First-principles data

We ran r²SCAN on SrCrVO5 (C2/c) and found that its average spin moment m_s per Cr site including the moments it induces is 2.88 μ_B.
When tetragonal ordered TiFeCoIn0.5Al0.5 (P-4m2, tetragonal) is calculated with r²SCAN, the average spin moment m_s per Fe site including the moments it induces is 1.51 μ_B and the average spin moment m_s per Co site including the moments it induces is 0.69 μ_B.
We ran r²SCAN+U on jarosite-type KFe3Se2O14H6 and found that its average spin moment m_s per Fe site including the moments it induces is 5 μ_B.
When SmCo3B2 (P6/mmm) is calculated with r²SCAN (remark: With all its spins parallel, the crystal lies 20 meV per spin above this order in r2SCAN, which is far less than in the model. So its spins don't follow the model, and none of these values can be relied on), the average spin moment m_s per Co site including the moments it induces is 0.44 μ_B.
We ran r²SCAN on orthorhombic CrMo3B4 (Amm2, orthorhombic) and found that its average spin moment m_s per Cr site including the moments it induces is 1.76 μ_B.
When hexagonal MoVN2 (P63/mmc, hexagonal) is calculated with r²SCAN (remark: With all its spins parallel, the crystal lies 107 meV per spin above this order in r2SCAN, which is far less than in the model. So its spins don't follow the model, and none of these values can be relied on), the average spin moment m_s per V site including the moments it induces is 1.45 μ_B.
When monoclinic LiNiCO7S (P21, monoclinic) is calculated with r²SCAN+U, the average spin moment m_s per Ni site including the moments it induces is 1 μ_B.
We ran r²SCAN+U on PbFe(SeO4)2 (C2/m) and found that its average spin moment m_s per Fe site including the moments it induces is 4 μ_B.
We ran r²SCAN+U on monoclinic CoCaF5 (P21/c, monoclinic) and found that its average spin moment m_s per Co site including the moments it induces is 4 μ_B.
When tetragonal FeCuSr2O3S (P4/nmm, tetragonal) is calculated with r²SCAN, the average spin moment m_s per Fe site including the moments it induces is 4.8 μ_B.
We ran r²SCAN on Hf3Zr3CrBi2 (P-62m) and found that its average spin moment m_s per Cr site including the moments it induces is 2.65 μ_B.
When K3Tl3MnBr8 (R-3m) is calculated with r²SCAN+U+rVV10, the average spin moment m_s per Mn site including the moments it induces is 5 μ_B.
We ran r²SCAN on monoclinic OsK2Cs2O4 (C2/m, monoclinic) and found that its average spin moment m_s per Os site including the moments it induces is 2 μ_B.
We ran r²SCAN+U on monoclinic KFeCr2O9 (P21/m, monoclinic) and found that its average spin moment m_s per Fe site including the moments it induces is 5 μ_B.
We ran r²SCAN on monoclinic Ta2Gd2O7Cl2 (C2/m, monoclinic) and found that its average spin moment m_s per Gd site including the moments it induces is 7 μ_B.
We ran r²SCAN+U on monoclinic MoWMnO6 (Pc, monoclinic) and found that its average spin moment m_s per Mn site including the moments it induces is 5 μ_B and its average spin moment m_s per Mo site including the moments it induces is 2 μ_B.
We ran r²SCAN on orthorhombic Cu2Ti (Cmcm, orthorhombic) and found that its average spin moment m_s per Ti site including the moments it induces is 0.68 μ_B.
We ran r²SCAN+U on cubic Sn12EuNa10 (I-43m, cubic) and found that its average spin moment m_s per Eu site including the moments it induces is 6.98 μ_B.
We ran r²SCAN on orthorhombic Mn2ScBC (Cmcm, orthorhombic) and found that its average spin moment m_s per Mn site including the moments it induces is 1.47 μ_B.
We ran r²SCAN+U on melilite-type MnSr2Ge2O7 and found that its average spin moment m_s per Mn site including the moments it induces is 5 μ_B.
We ran r²SCAN on orthorhombic CoK2Se2 (Ibam, orthorhombic) and found that its average spin moment m_s per Co site including the moments it induces is 2.79 μ_B.
When cubic CrYF6 (Fm-3m, cubic) is calculated with r²SCAN+U, the average spin moment m_s per Cr site including the moments it induces is 3 μ_B.
When orthorhombic RhCr2B2 (Immm, orthorhombic) is calculated with r²SCAN, the average spin moment m_s per Cr site including the moments it induces is 2.68 μ_B.
When tetragonal Al5Fe2Ti (I4/mmm, tetragonal) is calculated with r²SCAN, the average spin moment m_s per Fe site including the moments it induces is 2.21 μ_B.
We ran r²SCAN+U on triclinic SrMgCrP2O8 (P-1, triclinic) and found that its average spin moment m_s per Cr site including the moments it induces is 4 μ_B.
We ran r²SCAN on tetragonal V2Ti (I4/mmm, tetragonal) (remark: With all its spins parallel, the crystal lies 99 meV per spin above this order in r2SCAN, which is far less than in the model. So its spins don't follow the model, and none of these values can be relied on) and found that its average spin moment m_s per V site including the moments it induces is 2.19 μ_B.
When antiperovskite PdNi3N is calculated with r²SCAN, the average spin moment m_s per Ni site including the moments it induces is 0.58 μ_B and the average spin moment m_s per Pd site including the moments it induces is 0.17 μ_B.
We ran r²SCAN+U on tetragonal YFeAs2O8 (I-4m2, tetragonal) and found that its average spin moment m_s per Fe site including the moments it induces is 5 μ_B.
When monoclinic Ni2SiP4O14 (C2/c, monoclinic) is calculated with r²SCAN+U, the average spin moment m_s per Ni site including the moments it induces is 2 μ_B.
When tetragonal MoVTiO6 (P42nm, tetragonal) is calculated with r²SCAN+U, the average spin moment m_s per V site including the moments it induces is 2 μ_B and the average spin moment m_s per Mo site including the moments it induces is 1 μ_B.
We ran r²SCAN on Ga2CrS4 (P-1) and found that its average spin moment m_s per Cr site including the moments it induces is 3.91 μ_B.
When CaMgCo2F8 (Cmmm) is calculated with r²SCAN+U, the average spin moment m_s per Co site including the moments it induces is 3 μ_B.